Calculated properties

| Compound | Symmetry | System | Theory | Slab thickness between the outermost non-H nuclei [angstrom] | Minimum pair distance r_min (H atoms omitted) [angstrom] |
|---|---|---|---|---|---|
| ordered Si0.5Ge0.5 | Pmma | (001)-oriented surface, 11.2 Å slab, dangling bonds saturated with H | PBE | 9.673 | 2.388 |
| germanium | - | (110)-oriented surface, 10.2 Å slab, dangling bonds saturated with H | PBE | 8.041 | 2.470 |